DFT results

InGaZnO4 (P2/m), Al on Ga's site next to interstitial F, Ga and Zn ordered in rows, charge 0, spin 1/2, about C1 symmetry; PBEsol on HSE06 geometries; spin population summed over all Al atoms: 0.00 electrons; spin population summed over all F atoms: 0.05 electrons; spin population summed over all Ga atoms: -0.01 electrons; spin population summed over all In atoms: 0.00 electrons; spin population summed over all O atoms: 0.91 electrons; spin population summed over all Zn atoms: 0.04 electrons